formula, symmetry, case, method, remark, energy of defect formation with the Fermi level at the gap centre [eV], thermodynamically stable charge state at E_F = E_VBM + E_g/2 [e]
cubic SrTiO3, Pm-3m, "Ba on Ti's site, with the pure elements as reservoirs", rev-vdW-DF2 with HSE06 band edges, not converged with the cell's size; not checked against measurements, 8.51, -2